First-principles data

| formula | system | functional | remark | result |
|---|---|---|---|---|
| clean NiAl(110) | surface Al atom (bonded to 6 Ni and 2 Al, and to N of the adsorbate; 0.2 Å above the adsorbate-free surface's top heavy atom) beside intact adsorbed aniline, adsorbate coverage of 1.08 per nm² | RPBE ΔSCF on r2SCAN+rVV10 geometries | its lab check passed, but had no case like this | ΔBE(Al 2p3/2) vs. the substrate peak 0.29 eV |
| a-Al₂O₃ with OH coverage of 7.2 nm⁻² | surface Al atom (bonded to 5 O, and to O of the adsorbate; 1.9 Å below the adsorbate-free surface's top heavy atom) beside intact adsorbed SiMe3(OEt), adsorbate coverage of 0.90 per nm² | r2SCAN ΔSCF on r2SCAN+rVV10 geometries | its lab check passed, but had no case like this; one small patch, and a learned potential made the glass; the surface is metastable, as it has a lower form | ΔBE(Al 2p3/2) vs. the substrate peak 0.77 eV; ΔBE_initial(Al 2p3/2) vs. substrate peak 0.69 eV; final-state contribution to the Al 2p3/2 core-level shift relative to the substrate peak 0.08 eV |
| AlN(10-10), with one NH2 on each top Al and one H on each top N | Al atom (in C4H10Al; bonded to 2 C, and to 2 N of the surface) of the adsorbed product of the step N-H* + AlEt3 → N-AlEt2* + C2H6, coverage 1.08 per nm² | r2SCAN ΔSCF on r2SCAN+rVV10 geometries | its lab check passed, but had no case like this; the product may have lower forms | ΔBE(Al 2p3/2) vs. the substrate peak -0.35 eV; ΔBE_initial(Al 2p3/2) vs. substrate peak -0.57 eV; final-state contribution to the Al 2p3/2 core-level shift relative to the substrate peak 0.22 eV |
| clean RuAl(110) | surface Al atom (bonded to 6 Ru and 4 Al, and to Cl of the adsorbate; 0.1 Å below the adsorbate-free surface's top heavy atom; one of 3 alike) beside reacted Si2Cl6 (split into Cl3Si2 (on Ru) and 3 × Cl (on Al and Ru)), adsorbate coverage of 1.00 per nm² | RPBE ΔSCF on r2SCAN+rVV10 geometries | its lab check passed, but had no case like this; other products may be lower | ΔBE(Al 2p3/2) vs. the substrate peak 0.60 eV |